DFT results

* InGa₃N₃As [Cm, no. 8]: PET-OMAD-S (machine-learned potential) Debye characteristic temperature from elastic data 359.1 K
* Li₂AgNbS₄ [P4̄2m, no. 111]: PBE Debye characteristic temperature from elastic data 194.1 K